DFT results

Task: estimate the PET-OMat-S (machine-learned potential) result for Ga2PbH2 (space group P-3m1, #164).
Answer: lowest optical phonon frequency at Γ (imaginary shown as negative) -68.02 cm-1

Task: estimate the rigid-ion Morse (force field) result for CoMgO2 (space group P3m1, #156) (remark: not the ground state).
Answer: lowest optical phonon frequency at Γ (imaginary shown as negative) 49.79 cm-1

Q: What does PET-MAD-S 1.6 (machine-learned potential) give for rock salt scandium mononitride ((001) plane strained biaxially by -2.25%, remaining dimensions unchanged)?
A: The lowest optical phonon frequency at Γ (imaginary shown as negative) is 359.2 cm-1.

Task: estimate the GFN1-xTB (tight binding) result for a two-dimensional (2D) nanosheet of WS2 (tungsten disulphide) (isotropic in-plane strain of -1%).
Answer: lowest optical phonon frequency at Γ (imaginary shown as negative) 311.6 cm-1

Task: estimate the PET-OMat-S (machine-learned potential) result for GaAuTe2 (space group R-3m, #166).
Answer: lowest optical phonon frequency at Γ (imaginary shown as negative) 41.80 cm-1

Q: What does PET-MAD-S 1.6+D3(BJ) (machine-learned potential) give for S (sulphur) (space group P3_121, #152)?
A: The lowest optical phonon frequency at Γ (imaginary shown as negative) is 118.8 cm-1.

Q: What does PET-OMat-S (machine-learned potential) give for half-Heusler BiPtLu (space group F-43m, #216)?
A: The lowest optical phonon frequency at Γ (imaginary shown as negative) is 113.3 cm-1.

Task: estimate the PBEsol result for L12 PdCu3 (space group Pm-3m) (+2% biaxial strain in the (111) plane).
Answer: lowest optical phonon frequency at Γ (imaginary shown as negative) 135.0 cm-1

Q: What does PET-OMat-S (machine-learned potential) give for FeNi5 (space group P-3m1)?
A: The lowest optical phonon frequency at Γ (imaginary shown as negative) is 74.89 cm-1.

Task: estimate the PBE result for Na4B2O5 (space group C2/c, #15).
Answer: lowest optical phonon frequency at Γ (imaginary shown as negative) 78.34 cm-1, mean clamped-ion dielectric constant 2.437 and n_avg (long-wavelength limit, mean over directions) 1.561

Q: What does r²SCAN+D3(BJ)-ATM+SOC give for ReSTe (space group P6_3mc, #186)?
A: The lowest optical phonon frequency at Γ (imaginary shown as negative) is 20.28 cm-1.

Q: What does r2SCAN give for a sheet of GeTe?
A: The lowest optical phonon frequency at Γ (imaginary shown as negative) is 60.99 cm-1.

Q: What does GFN1-xTB (tight binding) give for InAs (indium(III) arsenide) (biaxial ε_∥ = -3%, (001) plane)?
A: The lowest optical phonon frequency at Γ (imaginary shown as negative) is 232.8 cm-1.

Q: What does PET-MAD-S 1.6 (machine-learned potential) give for GePbCSn (space group Pmm2) (remark: doubtful: it relaxed to a cell whose proportions differ from the given one's by over 8%)?
A: The lowest optical phonon frequency at Γ (imaginary shown as negative) is 59.21 cm-1.

Task: estimate the GFN1-xTB (tight binding) result for wurtzite gallium(III) phosphide.
Answer: lowest optical phonon frequency at Γ (imaginary shown as negative) 71.41 cm-1

Q: What does PBEsol give for ZnCdSeTe (space group Pmm2, #25)?
A: The lowest optical phonon frequency at Γ (imaginary shown as negative) is 45.36 cm-1.

Task: estimate the PET-MAD-S 1.6+D3(BJ) (machine-learned potential) result for Al2GaNP2 (space group P3m1, #156).
Answer: lowest optical phonon frequency at Γ (imaginary shown as negative) 92.05 cm-1

Task: estimate the SevenNet-l3i5 (machine-learned potential) result for ordered Cs0.25K0.75 (space group Fm-3m, #225).
Answer: lowest optical phonon frequency at Γ (imaginary shown as negative) -35.92 cm-1

Task: estimate the CHGNet 0.3.0 (machine-learned potential) result for a sheet of TaTe2 (+4.5% biaxial strain in its plane).
Answer: lowest optical phonon frequency at Γ (imaginary shown as negative) 65.90 cm-1

Task: estimate the PET-OMat-S (machine-learned potential) result for V3NbC4 (space group Cmmm).
Answer: lowest optical phonon frequency at Γ (imaginary shown as negative) 77.25 cm-1

Q: What does PBE give for In3BaNaP4 (space group P-43m, #215)?
A: The lowest optical phonon frequency at Γ (imaginary shown as negative) is 59.16 cm-1.

Task: estimate the r2SCAN result for ordered InP0.75Sb0.25 (space group Cm, #8).
Answer: lowest optical phonon frequency at Γ (imaginary shown as negative) 41.36 cm-1

Q: What does SevenNet-l3i5 (machine-learned potential) give for ordered PtGe0.25Si0.75 (space group R3m, #160)?
A: The lowest optical phonon frequency at Γ (imaginary shown as negative) is -51.07 cm-1.

Q: What does SevenNet-l3i5 (machine-learned potential) give for PbZrSr2O6 (space group P4/mmm, #123)?
A: The lowest optical phonon frequency at Γ (imaginary shown as negative) is -172.9 cm-1.